DFT results

At the r2SCAN level, NbPtGe (012) in Pnma shows a surface energy of 1.7 J m⁻².